According to spin-polarised G0W0 from HSE06 (with PBE+U's spin-orbit coupling added), CrInO3 (R3c, #161) (start: HSE06) has a fundamental gap from one-shot GW on top of HSE06 including spin–orbit effects of 3.80 eV, an exchange splitting of the conduction band minimum from G0W0 on top of HSE06 including spin-orbit coupling of 0.07 eV and an energy of the lowest unoccupied d state above the CBM (G0W0 on HSE06, with SOC) of 0.94 eV.